Simulation summary

AlAgLi2 (Fm-3m, cubic), using the Li2AgSn cell parameters by DFT-r2SCAN → density of states within about 0.2 eV of the Fermi energy 0.320 states/eV per atom, average Fermi velocity 10.55 10⁵ m/s
GaAl3N4 (P-4m2) by CHGNet 0.3.0 (machine-learned potential) (remark: without LO-TO splitting) → highest-frequency Γ mode without LO–TO splitting 729 cm⁻¹
Al2PCl (Pmn21) by MACE-MPA-0 (machine-learned potential) → G_Hill 6.39 GPa, Hill Young's modulus EH 17.41 GPa, VRH Poisson's ratio 0.362, longitudinal wave speed cL in a polycrystal 4.016 km s⁻¹, S-wave velocity of the polycrystalline material 1.868 km s⁻¹, θD from elastic constants 208.1 K
Ca4NSbBr2 (I-4m2), at 2 GPa by PBE0@PBE → theoretical band-gap energy 2.91 eV
InCu3O2 (R-3m) by DFT-PBEsol → minimum optical phonon frequency ω_min at the Γ point (imaginary modes negative) 73.91 cm⁻¹
NiPtTe2 (P-3m1) by DFT-PBEsol → density of states within about 0.2 eV of the Fermi energy 0.647 states/eV per atom, average Fermi velocity 5.108 10⁵ m/s
NbCrCN (R3m, rhombohedral) by DFT-PBEsol (remark: doubtful) → highest spin moment of any atom 1.649 μB
ZrVS2Se2 (P3m1, trigonal) by DFT (LDA) → magnetization M 0.17 μB per atom